Computed values

With PBEsol, we obtain for Ti$_2$As (space group Pnma, no. 62) a density of states within about 0.4 eV of the Fermi level of 0.829 states/eV per atom. Calculations on Mo$_2$WO$_8$ (space group P-3m1, no. 164) (under biaxial strain of +1% in the (001) plane) with LDA yield a density of states within about 0.4 eV of the Fermi level of 0.290 states/eV per atom. Calculations on AsSSc4SeTe (space group P2/m, no. 10) with HSE06 yield a density of states within about 0.4 eV of the Fermi level of 0.365 states/eV per atom. With LDA, we obtain for Au7AgCuSn3 (space group Imm2) a density of states within about 0.4 eV of the Fermi level of 0.308 states/eV per atom. With vdW-DF-C09, we obtain for NiCuO$_2$ (space group Pmmm, no. 47) ([010] axis strained uniaxially by +1%) a density of states within about 0.4 eV of the Fermi level of 0.561 states/eV per atom. With PBEsol, we obtain for GaCrVC (space group P3m1, no. 156) (ordering with P3m1 symmetry, 33% of pairs unlike) a density of states within about 0.4 eV of the Fermi level of 0.765 states/eV per atom and an energy relative to the P63mc order of 0.823 meV/atom. With r2SCAN, we obtain for Ir$_2$MnTa (space group Pmmm, no. 47) (under 8 GPa pressure) (remark: not the ground state) a density of states within about 0.4 eV of the Fermi level of 0.592 states/eV per atom, a spin polarisation near the Fermi level of -6.06 % and a largest spin moment on one atom of 2.959 μB. Calculations on Ni$_2$Nb (space group P6$_3$/mmc, no. 194) (under biaxial strain of -3% in the (0001) plane) with r2SCAN yield a density of states within about 0.4 eV of the Fermi level of 1.263 states/eV per atom, an energy relative to the unstrained cell of 33.33 meV/atom and a mean in-plane stress, positive in tension of -14.48 GPa. Calculations on MoV$_2$WSe$_8$ (space group Cm, no. 8) (under biaxial strain of -2.4% in the (100) plane) with r2SCAN yield a density of states within about 0.4 eV of the Fermi level of 0.382 states/eV per atom. With PBEsol, we obtain for In$_2$PAs (space group P-6m2, no. 187) a density of states within about 0.4 eV of the Fermi level of 0.400 states/eV per atom and an energy relative to the P-3m1 order with 12% unlike pairs of -1.305 meV/atom. With revTPSS, we obtain for Sn3Ge2C7 (space group P3m1) a density of states within about 0.4 eV of the Fermi level of 0.081 states/eV per atom. With r2SCAN, we obtain for Al$_3$Cu$_8$CoTi$_4$ (space group P4/mmm, no. 123) (under biaxial strain of +1.6% in the (001) plane) a density of states within about 0.4 eV of the Fermi level of 0.555 states/eV per atom, a spin polarisation near the Fermi level of 6.74 % and a largest spin moment on one atom of 1.806 μB.